Computed values

With DFT (r2SCAN), we obtain for Ge:In (Fd-3m, [In] = 8.1×10²⁰ cm⁻³, 1.85% of Ge sites) (periodic dopants in the neutral charge state, lattice vectors of the r2SCAN-relaxed undoped host) (remark: not checked against measurements) a calculated ΔE_g from dopant-induced strain only of -0.031 eV.
Calculations on aqueous [In(C2H8N2)(OH)(H2O)3]²⁺ (octahedral, singlet, ligand bound by 2 amine N; ligand, in any protonation state: ethylenediamine) with B3LYP-D4/C-PCM with no outer waters yield a shortest bond length from In to the ligand's amine N of 2.255 Å, a longest bond length from In to the ligand's amine N of 2.270 Å, an In–O_OH distance of 2.054 Å, a shortest indium–water bond length of 2.295 Å and a d_max(In–OH2) of 2.307 Å.
With PBEsol on r²SCAN+rVV10 geometries, we obtain for Zr_Hf at the 180° domain wall on (100) in polar orthorhombic HfO2 (space group Pca2_1) (wall without tetragonal-mode reversal or polar-layer shift, one q = 0 defect per 51 Å² of wall, located at (0.5, 0, 0.5) in the non-polar parent cell) (remark: not checked against measurements) an abs(ΔE) between the two domains of 0.000 eV.
With r²SCAN on r²SCAN+rVV10 geometries, we obtain for an O atom (in Cl3MoO; bonded to Mo, and to W of the surface) of the adsorbed product of the step MoOCl4 → MoOCl3* + Cl* on bare W(110) (coverage 0.88 per nm²) (remark: not fully relaxed in its magnetic state; the product may have lower forms) a ground-state Bader charge of O of -1.03 e, a final-state Bader charge of O, including the core-hole charge of -0.71 e and a gain in QTAIM electron population of the adsorbate due to the core hole (exaggerates the charge transfer) of 0.81.